Ge hopping along Si⁰-Ge(for Si³⁺)-O at a Si(001)/SiO2 interface, model A (entry 1: Si-Si 2.39 Å, Si-O-Si 118°)
functional: HSE06
migration energy: 1.04 eV

O hopping along O-Si⁴⁺-O at a Si(110)/SiO2 interface, model B (around 23: Si-O-Si 139° and 128°)
functional: HSE06 (VASP, on relaxed structures, cutoff ev: 600, fock grid: Normal)
migration energy: 1.75 eV